Calculated properties

With r2SCAN, we obtain for an O atom (bonded to 1 In, 1 Ga and 2 Zn; 2.98 Å from the defect) at interstitial H (charge -1; as H on metal; nearest metals Zn at 1.6 Å, In at 1.9 Å, Zn at 2.6 Å, Ga at 3.0 Å and In at 3.3 Å) in amorphous InGaZnO4 (remark: such values missed their lab check; a learned potential made the glass; usually not the lowest form at this charge) a ¹⁷O C_Q of 2.21 MHz and a quadrupole asymmetry parameter η of 0.09.